{"formula": "C13H12BrN3O4", "sg": "Cc", "xc": "r²SCAN+rVV10", "occupation n_2p per C atom": 2.7, "centroid of the occupied C 2p PDOS (E_VBM = 0) [eV]": -4.81, "occupation n_1s per H atom": 0.7, "centroid of the occupied H 1s PDOS (E_VBM = 0) [eV]": -5.37, "occupation n_2p per O atom": 4.5, "centroid of the occupied O 2p PDOS (E_VBM = 0) [eV]": -3.45}
{"formula": "CrMnPt2", "sg": "Pmmm", "xc": "r2SCAN meta-GGA", "occupation n_3d per Cr atom": 4.9, "occupied Cr 3d band centre relative to E_F [eV]": -2.03, "occupation n_3d per Mn atom": 5.5, "occupied Mn 3d band centre relative to E_F [eV]": -3.19, "occupation n_5d per Pt atom": 9.0, "occupied Pt 5d band centre relative to E_F [eV]": -3.70}
{"formula": "AuScO3", "sg": "Cmmm", "xc": "r2SCAN meta-GGA", "occupation n_5d per Au atom": 8.8, "centroid of the occupied Au 5d PDOS (E_VBM = 0) [eV]": -3.90, "occupation n_3d per Sc atom": 1.2, "centroid of the occupied Sc 3d PDOS (E_VBM = 0) [eV]": -3.05, "occupation n_2p per O atom": 5.0, "centroid of the occupied O 2p PDOS (E_VBM = 0) [eV]": -3.00}
{"formula": "Ba3Sr4(BO3)3F5", "sg": "P63mc", "xc": "r2SCAN meta-GGA", "occupation n_2p per F atom": 5.8, "centroid of the occupied F 2p PDOS (E_VBM = 0) [eV]": -3.23}
{"formula": "LaMoO4", "sg": "Cmcm", "xc": "r²SCAN+U", "occupation n_2p per O atom": 4.8, "centroid of the occupied O 2p PDOS (E_VBM = 0) [eV]": -3.92}
{"formula": "Gd7YO12", "sg": "I212121", "xc": "r2SCAN meta-GGA", "occupation n_5d per Gd atom": 1.2, "centroid of the occupied Gd 5d PDOS (E_VBM = 0) [eV]": -2.11, "occupation n_4f per Gd atom": 7.1, "centroid of the occupied Gd 4f PDOS (E_VBM = 0) [eV]": -1.96, "occupation n_4d per Y atom": 1.2, "centroid of the occupied Y 4d PDOS (E_VBM = 0) [eV]": -2.07}
{"formula": "Tb2MgPd2", "sg": "P4/mbm", "xc": "r2SCAN meta-GGA", "occupation n_5d per Tb atom": 2.2, "occupied Tb 5d band centre relative to E_F [eV]": -2.29, "occupation n_4d per Pd atom": 9.3, "occupied Pd 4d band centre relative to E_F [eV]": -3.52}
{"formula": "Ca2IrGa2", "sg": "C2/m", "xc": "r2SCAN meta-GGA", "occupation n_5d per Ir atom": 8.3, "occupied Ir 5d band centre relative to E_F [eV]": -2.48, "occupation n_4s per Ga atom": 1.4, "occupied Ga 4s band centre relative to E_F [eV]": -6.38, "occupation n_4p per Ga atom": 2.6, "occupied Ga 4p band centre relative to E_F [eV]": -2.31}
{"formula": "Ag2FeSn3Se8", "sg": "R-3m", "xc": "r2SCAN meta-GGA", "occupation n_5p per Sn atom": 2.0, "occupation n_4p per Se atom": 4.6, "occupied Se 4p band centre relative to E_F [eV]": -3.02}
{"formula": "Ag2GaTeSe4", "sg": "P1", "xc": "r²SCAN+rVV10", "occupation n_4d per Ag atom": 9.8, "occupied Ag 4d band centre relative to E_F [eV]": -3.87, "occupation n_4s per Ga atom": 1.1, "occupied Ga 4s band centre relative to E_F [eV]": -7.59, "occupation n_4p per Ga atom": 1.8, "occupation n_5s per Te atom": 1.9}
{"formula": "Mo2Rh3Zn", "sg": "P4/mmm", "xc": "r2SCAN meta-GGA", "occupation n_4d per Mo atom": 5.1, "occupied Mo 4d band centre relative to E_F [eV]": -2.77, "occupation n_4d per Rh atom": 8.3, "occupied Rh 4d band centre relative to E_F [eV]": -2.89, "occupation n_3d per Zn atom": 10, "occupied Zn 3d band centre relative to E_F [eV]": -7.09}
{"formula": "LaCoS3", "sg": "Pnma", "xc": "r2SCAN meta-GGA", "occupation n_5d per La atom": 1.8, "occupation n_4f per La atom": 0.2, "centroid of the occupied La 4f PDOS (E_VBM = 0) [eV]": -2.50, "occupation n_3d per Co atom": 7.6, "centroid of the occupied Co 3d PDOS (E_VBM = 0) [eV]": -2.15, "occupation n_3p per S atom": 4.5}